Crystal  Case  Theory  Remark  ⁷¹Ga C_Q [MHz]
amorphous InGaZnO4 (a-InGaZnO4)  Ga atom (bonded to 4 O; 3.11 Å from the defect) at interstitial H (charge -1; as a hydroxyl; nearest metals Zn at 2.4 Å, Ga at 2.5 Å, Ga at 2.7 Å, Zn at 2.9 Å and Zn at 2.9 Å)  LAK on r²SCAN geometries  such values missed their lab check; a learned potential made the glass; it may ionize in a larger cell; metals trap two of the electrons, and in HSE06 such forms are almost never as stable as charge +1  39.9